Calculated properties

Compound, Case, Method, Ionization potential (IP) [eV]
NaBiCl4, "sheet, +4% biaxial strain in its plane", LAK, 7.9